First-principles data

## lead(II) sulfide (Cmcm, no. 63)
mBJ results
calculated E_g (direct): 1.761 eV
observed: PbS (rocksalt, Fm-3m): smallest direct gap = 0.41 eV (300 K)

## BaKSb (F-43m, no. 216)
r2SCAN results
calculated E_g (direct): 1.617 eV

## AgKO2 (Pmmm, no. 47), (001) biaxial strain, ε_∥ = -3%, ε_⊥ = 0
HSE06 results
calculated E_g (direct): 2.998 eV
hole eff. mass (directional harmonic avg.): 1.619 m_0
strain energy: 15.53 meV atom⁻¹
average in-plane normal stress (+ tensile, − compressive): -5.241 GPa

## Rb2CaSe2O8 (R-3m), -0.75% biaxial strain in the (0001) plane
HSE06 results
calculated E_g (direct): 6.028 eV
strain energy: 0.657 meV atom⁻¹
average in-plane normal stress (+ tensile, − compressive): -0.678 GPa

## C3In2N6 (C2/m, no. 12)
HSE12s results
calculated E_g (direct): 2.741 eV

## Sc2H2FBr3 (P3m1)
GW (G0W0@r2SCAN) results
calculated E_g (direct): 5.039 eV

## C6H5ClN2 (P-1, no. 2)
r2SCAN+D3(BJ) results
calculated E_g (direct): 2.631 eV

## Ga4S3Te (Pm, no. 6), sheared by +1.12% between the [100] and [010] axes
LC-ωPBE results
calculated E_g (direct): 6.682 eV

## indium(III) sulfide (R-3m, no. 166)
revM11 results
calculated E_g (direct): 6.650 eV
median optical transition energy: 11.15 eV
observed: In2S3 (β, I41/amd): smallest direct gap = 2.03 eV (300 K, optical)

## ScGaNb2O8 (P-1), +4.5% biaxial strain in the (010) plane, other dimensions held
r2SCAN results
calculated E_g (direct): 3.275 eV

## LaLuO9Y4 (Cm, no. 8)
HSE06 results
calculated E_g (direct): 5.539 eV

## cubic perovskite calcium titanate
HSEsol results
calculated E_g (direct): 3.810 eV
median optical transition energy: 8.225 eV
observed: CaTiO3 (orthorhombic perovskite, Pnma): smallest direct gap = 3.5 eV (Gamma-Gamma, approximate)

## LiAgBa2Te2F2 (P-4m2), on the lattice of LiAgPb2Te2F2
DD-r2SCANH results
calculated E_g (direct): 3.372 eV

## C4H5N3O5 (P-1, no. 2)
HSE06+D3(BJ) results
calculated E_g (direct): 3.899 eV

## GaO3Sb (R3m, no. 160)
DD-r2SCANH results
calculated E_g (direct): 5.371 eV

## Al2Ga4PSb5 (R3, no. 146), (10-10) biaxial strain, ε = -1.5%
HSE06 results
calculated E_g (direct): 0.625 eV
strain energy: 5.230 meV atom⁻¹
average in-plane normal stress (+ tensile, − compressive): -1.928 GPa

## CdCl6CsGa (P312, no. 149)
MS1 results
calculated E_g (direct): 4.164 eV

## BrCl3Sn (Pmn21, no. 31), at p = 0.5 GPa
r2SCAN+D3(BJ) results
calculated E_g (direct): 3.363 eV

## Al5GaIn2N8 (Cm, no. 8)
PBEsol results
calculated E_g (direct): 1.999 eV

## ClF4NO (I4cm, no. 108), at p = 0.5 GPa
AK13 results
calculated E_g (direct): 2.082 eV

## BeMgTe4Zn2 (P3m1, no. 156)
r2SCAN0 results
calculated E_g (direct): 3.641 eV

## La2YScO6 (P-6m2)
B3PW91 results
calculated E_g (direct): 3.410 eV

## BiSbTe3, 2D sheet, +4% uniaxial strain along the shortest lattice vector, other dimensions fixed
PBEsol results
calculated E_g (direct): 0.864 eV

## rutile tin dioxide, -0.8% axial strain in the [110] direction
LDA results
calculated E_g (direct): 0.863 eV
observed: unstrained SnO2 (tetragonal, P42/mnm): band gap = 3.6 eV

## Be5STe4 (Imm2, no. 44)
evGW@r2SCAN results
calculated E_g (direct): 2.770 eV

## carbonyl sulfide (R3m, no. 160)
DD-r2SCANH results
calculated E_g (direct): 8.831 eV

## tin diselenide (R-3m, no. 166)
rev-vdW-DF2 results
calculated E_g (direct): 0.699 eV
observed: SnSe2 (phase not stated): smallest direct gap = 1.97 eV (single crystal, 77 K, allowed direct transitions, n-type, optical absorption)

## Zn6SSeTe4 (Cm)
evGW0@PBEsol results
calculated E_g (direct): 2.121 eV

## CuMg2GaTe4 (I-42m)
HSE06 results
calculated E_g (direct): 1.891 eV

## C6H8I2N2Ni (P2/c, no. 13)
M06-2X results
calculated E_g (direct): 6.466 eV

## Ba2GeS2Se2 (P21/m, no. 11), at the lattice parameters of Ba2SiSe2S2
HSE06 results
calculated E_g (direct): 2.816 eV

## H-type lanthanum disilicate (P-1, no. 2), -1.6% axial strain in the [010] direction
AM05 results
calculated E_g (direct): 4.840 eV